First-principles data

Formula  Symmetry  Theory  min. optical phonon freq. at Γ (imag. as negative) [cm^-1]
InPd2La  R-3m, #166  GGA-PBEsol  73.89